Task: estimate the HSE06 on r²SCAN geometries result for ZnO (P63mc) with Ce on 2.78% of the Zn sites (1.2×10²¹ cm⁻³) (periodic array of neutral dopants, at the undoped r2SCAN lattice, site symmetry m, no spin-orbit coupling) (remark: not checked against measurements; another form is close in energy, and other methods may prefer it).
Answer: calculated mean energy of the majority-spin Ce f level in the gap (above the valence band edge) 1.90 eV, calculated bottom of the majority-spin Ce f level in the gap (above the valence band edge) 1.86 eV, calculated top of the majority-spin Ce f level in the gap (above the valence band edge) 1.92 eV, filling of the majority-spin Ce f level in the gap 100 % and share on Ce of the majority-spin Ce f level in the gap 91 %